{"compound": "Zr3Pt4Sb4", "space_group": "I-42m, no. 121", "method": "HSE06 with spin-orbit coupling", "difference between the direct and fundamental band gaps (HSE06+SOC) [eV]": 0.45, "spin–orbit lowering of the HSE06 gap Eg [eV]": 0.11}